## Zr [P6₃/mmc, hexagonal], cleavage fracture on (101̄1) planes, interlayer spacing 2.06 Å at the cleavage plane
r²SCAN results
density of broken bonds: 36.7 per nm²
longitudinal elastic stiffness along the plane's normal: 146 GPa

## ZnO [P6₃mc, hexagonal], cleavage fracture on (0001) planes, wz, cut across a 1.98 Å interplanar spacing, Zn/O terminations on opposite sides
r²SCAN results
density of broken bonds: 11.0 per nm²
longitudinal elastic stiffness along the plane's normal: 220 GPa

## Mg [P6₃/mmc, hexagonal], cleavage fracture on (0001) planes, interlayer spacing 2.57 Å at the cleavage plane
r²SCAN results
density of broken bonds: 34.4 per nm²
longitudinal elastic stiffness along the plane's normal: 77 GPa